Calculated properties

| Compound | System | Theory | Remark | Result |
|---|---|---|---|---|
| hydroxylated wurtzite ZnO(0001) (5.6 bridging OH/nm²) | surface Zn atom (bonded to 4 O, and to O of the adsorbate; 1.1 Å below the adsorbate-free surface's top heavy atom) beside intact adsorbed MoO2Cl2, areal coverage of 0.92 per square nanometer | r2SCAN ΔSCF on r2SCAN+rVV10 geometries | its lab check passed, but had no case like this; the slab has an unscreened polarization field; partly dissociated, with a bond stretched by over 18%; the slab's own field lowers the top's lines by roughly 0.2 eV against the substrate's; a bond of the surface opens | core-level Zn 2p3/2 binding-energy shift (relative to the substrate's own line) 0.10 eV; initial-state part of the Zn 2p3/2 shift (relative to the substrate's own line) -0.13 eV |
| pristine surface of amorphous InGaZnO<sub>4</sub> | surface Zn atom (bonded to 3 O, and to Br of the adsorbate; 1.5 Å below the adsorbate-free surface's top heavy atom; one of 2 alike) beside reacted HBr (split into Br (on Zn) and H (on O)), areal coverage of 0.86 per square nanometer | HSE06 ΔSCF on r2SCAN+rVV10 geometries | its lab check passed, but had no case like this; one small patch, and a learned potential made the glass; other products may be lower | core-level Zn 2p3/2 binding-energy shift (relative to the substrate's own line) 0.31 eV |